With r²SCAN, we obtain for an O atom (neighbours Zn at 1.99 Å (which has 4 O), Zn at 2.03 Å (4 O), Zn at 2.06 Å (3 O), Zn at 2.15 Å (4 O), Zn at 2.41 Å (4 O); 3.36 Å from the defect) at an O vacancy holding one H (charge +1; as H on metal; the missing O was bonded to 4 Zn; nearest metals Zn at 2.0 Å, Zn at 2.1 Å, Zn at 2.2 Å, Zn at 2.6 Å and Zn at 3.6 Å) in amorphous In-Zn-O with In:Zn = 1:5 (remark: such values missed their lab check; a learned potential made the glass; includes a lasting rearrangement of the glass) an oxygen-17 quadrupolar coupling C_Q of 2.25 MHz and a quadrupolar asymmetry of 0.69.